DFT results

## monoclinic Y6ZnSe5 (C2/m, No. 12)
LDA (VWN) results
density of states within about 0.4 eV of the Fermi level: 0.405 states/eV per atom

## orthorhombic Sr4PtPd5P6 (Immm, No. 71)
optB88-vdW results
density of states within about 0.4 eV of the Fermi level: 0.357 states/eV per atom